gaseous [InF3]2, name: indium trifluoride dimer
functional: ωB97X-D3(BJ)
interatomic distance d(In-In): 3.265 Å
d_min(In–F): 1.916 Å

fcc Al(111) / Si-terminated fluorite CoSi2(111) junction, layers listed bottom to top, 7:4 commensurate supercell, up to 0.3% strain, close-packed directions misaligned by 19° between successive crystals
functional: r²SCAN
remark: an idealized interface
interfacial layer separation between the bottom Al and the top CoSi2: 1.70 Å
shortest Al-Si distance between the lower Al and the upper CoSi2: 2.57 Å
shortest Al-Co distance between the lower Al and the upper CoSi2: 2.32 Å

Ge (space group Fd-3m), tensile loading in the [110] direction, uniaxial stress state
functional: r²SCAN
true stress σ at a tensile strain of 30%: 13.0 GPa

ZnGaInO4 (space group P2/m), W_Ga, ordered-cation model, N↑ − N↓ equivalent to 0 μB at q = +3 and 1 μB at q = +2
functional: HSE06
remark: from an extrapolated curve; such values missed their lab check
Franck–Condon relaxation energy in charge state +2 after a vertical transition from charge state +3: 1.08 eV
Huang–Rhys factor in charge state +2, starting from the geometry of charge state +3: 28

Ru(0001) (clean surface), Hf atom (bonded to 4 N, and to Ru of the surface) of intact adsorbed Hf(NMe2)4, adsorbate coverage of 0.99 per nm²
functional: r2SCAN on r2SCAN+rVV10 geometries
initial-state Bader charge of Hf (no core hole): 2.19 e
atoms-in-molecules (AIM) charge on Hf with the core vacancy present and its charge counted: 2.00 e
number of electrons gained by the adsorbate on core-hole formation from Bader analysis, which overestimates the charge transfer: 0.98

layered hexagonal (held flat) AlN with Mg on 4.17% of the cation sites and O on 4.17% of the anion sites, stress-free, one quasi-random Al46Mg2N46O2 cell
functional: r²SCAN
remark: not checked against measurements
unit-cell parameter a: 3.299 Å
c: 4.152 Å

Al in the Σ5 (001) twist grain boundary of FCC Ir, 1 solute atom per 0.74 nm²
functional: RPBE
remark: only its sign in r2SCAN was checked against measurements
Rice-Wang strengthening energy per solute atom (positive = strengthening, negative = embrittling), solute left at its as-cleaved site: -0.02 eV

[Ir(OH)2(H2O)4]+ in water, octahedral coordination, spin singlet
functional: ωB97M-V/SMD//B3LYP-D4 with no outer waters
IAO charge on Ir: 1.33 e
average IAO charge per water ligand: 0.20 e
mean IAO partial charge on the OH ligands: -0.58 e
IAO partial charge of the most positively charged hydrogen atom: 0.445 e

diamond cubic Si, Ni_Si, most stable configuration of each charge state
functional: HSE06
P_min (q = +1, E_F at VBM), lowest principal value of the elastic dipole tensor P_ij (P > 0 for expansion): -7.3 eV
intermediate principal double-force moment of the defect (elastic dipole, positive = expansive), charge +1, Fermi level at the top of the valence band: -6.4 eV
highest elastic dipole principal value for the defect with charge +1, Fermi level at the top of the valence band (expansion positive): 1.5 eV

vitreous GeS2, one He atom, closest guest–host pair He···S at 2.69 Å, in one cell's bottleneck centred 2.49 Å from the nearest atom of the glass without the guest
functional: transition-state theory on r2SCAN+rVV10
remark: not checked against measurements; a learned potential made the glass; uncertain by an order of magnitude or more; a real film may be far more permeable
decimal logarithm of the permeability P (mol m⁻¹ s⁻¹ Pa⁻¹) of that simulation cell in the dilute-gas limit at 25 °C: -18.1
decimal logarithm of the permeability P (mol m⁻¹ s⁻¹ Pa⁻¹) of that simulation cell in the dilute-gas limit at 200 °C: -16.3
decimal logarithm of the permeability P (mol m⁻¹ s⁻¹ Pa⁻¹) of that simulation cell in the dilute-gas limit at 400 °C: -15.3

scandium-doped wurtzite GaN (16.7% of cation sites), cell and ions relaxed to zero stress, one Ga40Sc8N48 SQS cell, single ferroelectric domain
functional: HSE06
remark: the same calculation in r2SCAN+rVV10 missed its lab check
piezoelectric tensor component d33: 5.5 pm/V
piezoelectric tensor component d31: -2.4 pm/V
piezoelectric tensor component d15: -3.1 pm/V
d33,f piezo coefficient of a clamped thin film (c-axis direction): 3.74 pm/V

amorphous oxide with a metal composition of In:Ga:Zn = 1:2:1, mean spectrum of 32 random O atoms, defect-free, 1 eV broadening, energy axis calibrated against the measured ZnO peak
functional: r2SCAN with half a core hole
remark: not checked against measurements; a learned potential made the glass
peak absorption cross section at the oxygen K edge (1st peak out of 2): 0.95 Mb
O K-edge XAS peak cross-section (peak 2 of 2): 0.95 Mb